Computed values

PBE+D3(BJ) gives the CuSr₂O₄(001) surface in I4/mmm (6.0 Å film) (remark: doubtful) a DOS near EF (about ±0.2 eV) of 0.473 states/eV per atom.